Calculated properties

We ran hybrid DFT (HSE06) on NaCl-type TmSb and found that its density of states within about 0.2 eV of the Fermi level is 1.329 states/eV per atom, its spin polarisation near the Fermi level is -62.07 % and its largest spin moment on one atom is 1.355 μB.

We ran r²SCAN+rVV10 on TiCo (Pnma) and found that its volume is 12.9 Å³/atom.

We ran HISS+SOC on a two-dimensional crystal of Ge3S2I2 (C2/m, monoclinic) (2 layers thick) and found that its ionization energy is 5.73 eV.

We ran hybrid DFT (HSE06) on a (0 1 0) slab of La3Pt4Ge2 (C2/m, monoclinic) (8.6 Å slab) and found that its calculated band gap is 0.00 eV.

We ran r²SCAN+SOC on Mo2CuAl9 (P312) and found that its density of states within about 0.4 eV of the Fermi level is 0.456 states/eV per atom.

We ran hybrid DFT (HSE06) on a (11-20) slab of ordered Mg0.5Hg0.5Te (P3m1, trigonal) (6.9 Å slab) and found that its electron affinity is 3.53 eV.

We ran hybrid DFT (HSE06) on a (1 1 1) slab of Co6BSn2 (Fm-3m, cubic) (4.3 Å slab) (remark: doubtful) and found that its spin polarisation near the Fermi level is 42.09 %.

When CaLaRh2 (P4/mmm, tetragonal) is calculated with hybrid DFT (HSE06), the density of states within about 0.4 eV of the Fermi level is 0.315 states/eV per atom.

When a (1 0 0) slab of Zr2IrPtSi2 (Pmn21, orthorhombic) (3.9 Å slab) is calculated with optB88-vdW (remark: doubtful: the average over energy may be far from the value at the Fermi level itself, and can even change the other way), the density of states within about 0.2 eV of the Fermi level is 0.834 states/eV per atom.

When a Fe-for-Co substitution (site 1 of 2) in Ta2Ru3Co3 (Pmm2, orthorhombic) (1 out of 12) is calculated with DFT (r2SCAN) (remark: doubtful: the cells may be in different spin or electronic states, so their differences needn't come from the stated change), the lattice constant a is 3.757 Å, the lattice constant b is 5.431 Å, the lattice constant c is 5.335 Å, the mean distance from the doped site to its 12 nearest neighbours is 2.674 Å and the change in volume per atom is 3.107 %.

When the (100) surface of Au4GaSnSb2 (I4/mmm) (8.4 Å film) is calculated with HISS, the work function is 4.54 eV.

When the (10-10) surface of MoPd3 (R-3m) (7.9 Å film) is calculated with MEAM (force field), the surface energy is 1.93 J/m2.

We ran HSE03 on the (10-10) surface of NbNi2 (P63/mmc) (8.2 Å film) and found that its calculated band gap is 0.00 eV.

We ran v2-sregTM on a (11-20) slab of Nb2CN (P-6m2, hexagonal) (4.5 Å slab) and found that its density of states within about 0.2 eV of the Fermi level is 0.728 states/eV per atom.

We ran PBEsol+DMFT on a Na-for-Mg substitution in MgV2O4 (I41/amd, tetragonal) (1 out of 4) (remark: not the ground state) and found that its largest lasting moment of a d shell in the paramagnet is 1.891 μB and its largest instantaneous moment of a d shell is 2.135 μB.

When CaMn2C2 (Fddd, orthorhombic) is calculated with DFT (r2SCAN), the density of states within about 0.4 eV of the Fermi level is 0.461 states/eV per atom, the spin polarisation near the Fermi level is -33.08 % and the largest spin moment on one atom is 1.231 μB.